DFT results

At the LAK on r²SCAN geometries level, a Zn atom (bonded to 4 O; 3.63 Å from the defect) at an O vacancy with one H 4.0 Å away (charge -1; as H on metal; the missing O was bonded to 1 In, 1 Ga and 1 Zn; the metals nearest to the vacant site are Ga at 1.4 Å, In at 1.7 Å, Zn at 2.2 Å, Zn at 3.3 Å and In at 3.5 Å) in amorphous InGaZnO4 (remark: such values missed their lab check; a learned potential made the glass; metals trap two of the electrons, and in HSE06 such forms are almost never as stable as charge +1) shows a ⁶⁷Zn quadrupolar coupling constant C_Q of -22.5 MHz.
According to LAK on r²SCAN geometries, a Zn atom (bonded to 4 O at 1.91 to 2.05 Å) in amorphous In-Zn mixed oxide with a molar In-to-Zn ratio of 1:5 (pristine, quenched model 5) (remark: such values missed their lab check; a learned potential made the glass) has a ⁶⁷Zn quadrupolar coupling constant C_Q of 29.0 MHz.
At the LAK on r²SCAN geometries level, a Zn atom (bonded to 4 O; 3.36 Å from the defect) at interstitial H (charge -1; as H on metal; nearest metals Ga at 1.8 Å, In at 1.9 Å, Ga at 3.1 Å, Ga at 3.3 Å and Ga at 3.3 Å) in amorphous oxide with a metal composition of In:Ga:Zn = 1:3:2 (remark: such values missed their lab check; a learned potential made the glass; usually not the lowest form at this charge; includes a lasting rearrangement of the glass) shows a ⁶⁷Zn quadrupolar coupling constant C_Q of 33.2 MHz.
According to HSE06 on r²SCAN geometries, a Zn atom (bonded to 3 O and 1 H; to 4 O without the defect; 1.79 Å from the defect) at an O vacancy with one H 2.2 Å away (charge -1; as H on metal; the missing O was bonded to 2 Ga and 1 Zn; the metals nearest to the vacant site are Ga at 1.6 Å, Ga at 1.7 Å, Zn at 2.4 Å, Ga at 3.0 Å and Ga at 3.1 Å) in amorphous Ga-Zn mixed oxide with a molar Ga-to-Zn ratio of 5:1 (remark: such values missed their lab check; a learned potential made the glass; metals trap two of the electrons) has a ⁶⁷Zn quadrupolar coupling constant C_Q of -25.7 MHz.
At the LAK on r²SCAN geometries level, a Zn atom (bonded to 4 O; 3.57 Å from the defect) at an O vacancy (charge 0; the missing O was bonded to 1 Ga and 2 Zn; nearest metals Ga at 1.5 Å, Zn at 1.5 Å, Zn at 2.2 Å, Zn at 3.2 Å and Zn at 3.6 Å) in amorphous Ga-Zn oxide (Ga:Zn = 1:5) (remark: such values missed their lab check; a learned potential made the glass) shows a ⁶⁷Zn quadrupolar coupling constant C_Q of 19.3 MHz.
According to LAK on r²SCAN geometries, a Zn atom (bonded to 5 O at 1.94 to 2.16 Å) in amorphous oxide with a metal composition of In:Ga:Zn = 2:1:3 (pristine, quenched model 6) (remark: such values missed their lab check; a learned potential made the glass) has a ⁶⁷Zn quadrupolar coupling constant C_Q of -14.8 MHz.
At the LAK on r²SCAN geometries level, a Zn atom (bonded to 3 O; to 4 O without the defect; 1.66 Å from the defect) at an O vacancy with one H 2.6 Å away (charge -1; as H on metal; the missing O was bonded to 2 In and 1 Zn; the metals nearest to the vacant site are Zn at 1.7 Å, In at 1.7 Å, In at 1.9 Å, In at 3.2 Å and Zn at 3.7 Å) in amorphous In-Zn mixed oxide with a molar In-to-Zn ratio of 1:2 (remark: such values missed their lab check; a learned potential made the glass; metals trap two of the electrons, and in HSE06 such forms are almost never as stable as charge +1) shows a ⁶⁷Zn quadrupolar coupling constant C_Q of -9.4 MHz.
According to LAK on r²SCAN geometries, a Zn atom (bonded to 4 O; to 5 O without the defect; 2.35 Å from the defect) at interstitial H (charge +1; as a hydroxyl; nearest metals Zn at 2.3 Å, Zn at 2.4 Å, Zn at 2.4 Å, Zn at 2.6 Å and Ga at 3.6 Å) in amorphous Ga-Zn mixed oxide with a molar Ga-to-Zn ratio of 1:1 (remark: such values missed their lab check; a learned potential made the glass) has a ⁶⁷Zn quadrupolar coupling constant C_Q of -10.5 MHz.
At the LAK on r²SCAN geometries level, a Zn atom (bonded to 4 O; 3.82 Å from the defect) at interstitial H (charge +1; as a hydroxyl; nearest metals Zn at 2.3 Å, Zn at 2.4 Å, Ga at 2.5 Å, Zn at 2.5 Å and Zn at 2.5 Å) in amorphous Ga-Zn mixed oxide with a molar Ga-to-Zn ratio of 1:2 (remark: such values missed their lab check; a learned potential made the glass) shows a ⁶⁷Zn quadrupolar coupling constant C_Q of 29.4 MHz.
According to r²SCAN with semicore states, a Zn atom (bonded to 4 O at 1.96 to 2.07 Å) (the higher in coupling of 2 such) in amorphous In-Ga-Zn oxide (In:Ga:Zn = 1:3:6) (defect-free, quenched sample 8) (remark: such values missed their lab check; a learned potential made the glass) has a ⁶⁷Zn quadrupolar coupling constant C_Q of 16.9 MHz.
At the LAK on r²SCAN geometries level, a Zn atom (bonded to 4 O; to 5 O without the defect; 2.57 Å from the defect) at an O vacancy (charge 0; the missing O was bonded to 2 In and 2 Zn; nearest metals Zn at 1.6 Å, In at 1.9 Å, In at 2.4 Å, Zn at 2.6 Å and Ga at 3.3 Å) in amorphous oxide with a metal composition of In:Ga:Zn = 1:1:2 (remark: such values missed their lab check; a learned potential made the glass) shows a ⁶⁷Zn quadrupolar coupling constant C_Q of 18.1 MHz.
According to HSE06 on r²SCAN geometries, a Zn atom (bonded to 3 O and 1 H; to 4 O without the defect; 1.85 Å from the defect) at an O vacancy holding one H (charge +1; as H on metal; the missing O was bonded to 1 In and 2 Zn; nearest metals Zn at 1.8 Å, Zn at 1.9 Å, In at 2.0 Å, In at 3.2 Å and In at 3.7 Å) in amorphous In-Zn mixed oxide with a molar In-to-Zn ratio of 5:1 (remark: such values missed their lab check; a learned potential made the glass) has a ⁶⁷Zn quadrupolar coupling constant C_Q of 31.9 MHz.
According to r²SCAN with semicore states, a Zn atom (bonded to 5 O at 1.93 to 2.40 Å) in amorphous oxide with a metal composition of In:Ga:Zn = 1:1:4 (pristine, quenched model 5) (remark: such values missed their lab check; a learned potential made the glass; the sign means little, as η is near 1) has a ⁶⁷Zn quadrupolar coupling constant C_Q of 22.1 MHz.
According to HSE06 on r²SCAN geometries, a Zn atom (bonded to 4 O; 3.87 Å from the defect) at an O vacancy (charge 0; the missing O was bonded to 4 In; nearest metals In at 1.4 Å, In at 2.0 Å, In at 2.4 Å, In at 2.5 Å and Zn at 3.3 Å) in amorphous In-Zn mixed oxide with a molar In-to-Zn ratio of 1:1 (remark: such values missed their lab check; a learned potential made the glass) has a ⁶⁷Zn quadrupolar coupling constant C_Q of 20.7 MHz.
At the LAK on r²SCAN geometries level, a Zn atom (bonded to 4 O; 3.19 Å from the defect) at interstitial H (charge -1; as H on metal; nearest metals Zn at 1.6 Å, Zn at 1.7 Å, Zn at 2.7 Å, In at 2.9 Å and Zn at 3.2 Å) in amorphous In-Zn mixed oxide with a molar In-to-Zn ratio of 1:3 (remark: such values missed their lab check; a learned potential made the glass; usually not the lowest form at this charge; includes a lasting rearrangement of the glass) shows a ⁶⁷Zn quadrupolar coupling constant C_Q of 17.4 MHz.
At the LAK on r²SCAN geometries level, a Zn atom (bonded to 4 O; 3.16 Å from the defect) at an O vacancy (charge +2; the missing O was bonded to 2 Ga and 1 Zn; nearest metals Ga at 1.9 Å, Ga at 2.0 Å, Zn at 2.0 Å, Zn at 3.2 Å and Ga at 3.3 Å) in amorphous Ga-Zn mixed oxide with a molar Ga-to-Zn ratio of 2:1 (remark: such values missed their lab check; a learned potential made the glass; includes a lasting rearrangement of the glass) shows a ⁶⁷Zn quadrupolar coupling constant C_Q of -28.1 MHz.